{"compound": "MgPbSe2", "space_group": "P-3m1", "method": "PBEsol", "remark": "doubtful", "average electronic part of the relative permittivity": 11.73, "orientation-averaged phonon thermal conductivity at 300 K [W m-1 K-1]": 1.701, "κph(300 K) perpendicular to the c axis [W m-1 K-1]": 1.642, "c-axis lattice thermal conductivity at 300 K [W m-1 K-1]": 1.818, "κl,avg (300 K, no isotope scattering) [W m-1 K-1]": 1.712, "mean long-wavelength refractive index": 3.425}